DFT results

Q: What does rev-vdW-DF2 give for AlCu2InS2Se2 (No. 1)?
A: The average volume per atom is 21.8 Å³ per atom.

Q: What does DFT-r2SCAN give for vacancy-ordered double perovskite Br6Cs2Sn (remark: without LO-TO splitting)?
A: The highest phonon wavenumber at q = 0 (without LO–TO splitting) is 207 cm⁻¹.
As measured, it has a highest zone-centre phonon of 222 cm⁻¹ (298 K, nu3 (t1u) mode).